Computed values

## NbAl3 [I4/mmm], O bound to the Al vacancy, energetically preferred Al site, 4 Al and 1 Nb in the coordination shell of O
r²SCAN results
smallest ħω of the three localized O modes in a rigid host lattice: 45 meV
second-lowest of the three local vibrational mode energies of O (host atoms fixed): 53 meV
highest of the three localised-mode energies of oxygen (frozen host): 56 meV

## OH-terminated amorphous SiO2 (4.1 OH nm⁻²), bis(acetylacetonato)dicarbonylruthenium adsorbed on a full inhibitor layer of acetic acid (bound by AcOH + OH* → C2H3O2* + H2O; 3.4 per nm²), less one molecule per cell,, simulation cell cross-section 1.45 nm²
r2SCAN+rVV10 results
remark: one patch of a glass that a learned potential made; the slab has a lower form
shortest adsorbate–surface O–H distance (O of the adsorbate, H of the surface): 1.69 Å
height of the precursor Ru atom above the topmost heavy atom of the undisturbed layer: 0.6 Å
Bader charge of the adsorbate: 0.03 e